sanbornite (BaSi2O5) by r2SCAN -> RMS atomic displacement (Ba, a axis, 298 K) 0.138 angstrom, √⟨u_b²⟩ of Ba at 298 K 0.122 angstrom, square root of the c-axis mean-square displacement (MSD) of Ba at 298 K 0.105 angstrom, RMS atomic displacement (Si, a axis, 298 K) 0.090 angstrom, √⟨u_b²⟩ of Si at 298 K 0.101 angstrom, square root of the c-axis mean-square displacement (MSD) of Si at 298 K 0.107 angstrom
GaI3O9 (P6_3) by r2SCAN -> square root of the c-axis mean-square displacement (MSD) of Ga at 298 K 0.097 angstrom, 298 K rms displacement ⟨u_⊥c²⟩^(1/2) of gallium atoms 0.085 angstrom, square root of the c-axis mean-square displacement (MSD) of I at 298 K 0.097 angstrom, 298 K rms displacement ⟨u_⊥c²⟩^(1/2) of iodine atoms 0.092 angstrom, square root of the c-axis mean-square displacement (MSD) of O at 298 K 0.125 angstrom, 298 K rms displacement ⟨u_⊥c²⟩^(1/2) of oxygen atoms 0.113 angstrom
ReAg2Cl6 (R-3) by r2SCAN+rVV10 -> square root of the c-axis mean-square displacement (MSD) of Ag at 298 K 0.436 angstrom, 298 K rms displacement ⟨u_⊥c²⟩^(1/2) of silver atoms 0.171 angstrom, square root of the c-axis mean-square displacement (MSD) of Re at 298 K 0.132 angstrom, 298 K rms displacement ⟨u_⊥c²⟩^(1/2) of rhenium atoms 0.124 angstrom, square root of the c-axis mean-square displacement (MSD) of Cl at 298 K 0.170 angstrom, 298 K rms displacement ⟨u_⊥c²⟩^(1/2) of chlorine atoms 0.154 angstrom
PdBa3NaO6 (R-3c) by r2SCAN -> square root of the c-axis mean-square displacement (MSD) of O at 298 K 0.088 angstrom, 298 K rms displacement ⟨u_⊥c²⟩^(1/2) of oxygen atoms 0.092 angstrom
Cr2CuSrO8 (P-1) by r2SCAN -> RMS atomic displacement (Sr, a axis, 298 K) 0.129 angstrom, √⟨u_b²⟩ of Sr at 298 K 0.124 angstrom, square root of the c-axis mean-square displacement (MSD) of Sr at 298 K 0.156 angstrom, RMS atomic displacement (Cu, a axis, 298 K) 0.092 angstrom, √⟨u_b²⟩ of Cu at 298 K 0.082 angstrom, square root of the c-axis mean-square displacement (MSD) of Cu at 298 K 0.105 angstrom
In4MnCuS8 (R3m) by r2SCAN -> square root of the c-axis mean-square displacement (MSD) of Cu at 298 K 0.119 angstrom, 298 K rms displacement ⟨u_⊥c²⟩^(1/2) of copper atoms 0.124 angstrom, square root of the c-axis mean-square displacement (MSD) of Mn at 298 K 0.091 angstrom, 298 K rms displacement ⟨u_⊥c²⟩^(1/2) of manganese atoms 0.105 angstrom, square root of the c-axis mean-square displacement (MSD) of In at 298 K 0.106 angstrom, 298 K rms displacement ⟨u_⊥c²⟩^(1/2) of indium atoms 0.104 angstrom
CuBaAsS4 (I-4) by r2SCAN+rVV10 -> square root of the c-axis mean-square displacement (MSD) of Ba at 298 K 0.154 angstrom, 298 K rms displacement ⟨u_⊥c²⟩^(1/2) of barium atoms 0.121 angstrom, square root of the c-axis mean-square displacement (MSD) of Cu at 298 K 0.149 angstrom, 298 K rms displacement ⟨u_⊥c²⟩^(1/2) of copper atoms 0.132 angstrom, square root of the c-axis mean-square displacement (MSD) of As at 298 K 0.125 angstrom, 298 K rms displacement ⟨u_⊥c²⟩^(1/2) of arsenic atoms 0.111 angstrom
V3Mn2O8 (C2/m) by r2SCAN+U -> RMS atomic displacement (O, a axis, 298 K) 0.082 angstrom, √⟨u_b²⟩ of O at 298 K 0.084 angstrom, square root of the c-axis mean-square displacement (MSD) of O at 298 K 0.079 angstrom
ZnNaHP2O7 (P-1) by r2SCAN -> RMS atomic displacement (O, a axis, 298 K) 0.098 angstrom, √⟨u_b²⟩ of O at 298 K 0.101 angstrom, square root of the c-axis mean-square displacement (MSD) of O at 298 K 0.103 angstrom
chalcomenite (CuSeO3·2H2O) by r2SCAN -> RMS atomic displacement (Se, a axis, 298 K) 0.095 angstrom, √⟨u_b²⟩ of Se at 298 K 0.091 angstrom, square root of the c-axis mean-square displacement (MSD) of Se at 298 K 0.105 angstrom, RMS atomic displacement (O, a axis, 298 K) 0.121 angstrom, √⟨u_b²⟩ of O at 298 K 0.123 angstrom, square root of the c-axis mean-square displacement (MSD) of O at 298 K 0.137 angstrom
GaInBa2O5 (Imma) by r2SCAN -> RMS atomic displacement (Ba, a axis, 298 K) 0.090 angstrom, √⟨u_b²⟩ of Ba at 298 K 0.080 angstrom, square root of the c-axis mean-square displacement (MSD) of Ba at 298 K 0.084 angstrom, RMS atomic displacement (In, a axis, 298 K) 0.060 angstrom, √⟨u_b²⟩ of In at 298 K 0.085 angstrom, square root of the c-axis mean-square displacement (MSD) of In at 298 K 0.060 angstrom
Nb4B3C2 (Cmcm) by r2SCAN -> RMS atomic displacement (C, a axis, 298 K) 0.059 angstrom, √⟨u_b²⟩ of C at 298 K 0.057 angstrom, square root of the c-axis mean-square displacement (MSD) of C at 298 K 0.059 angstrom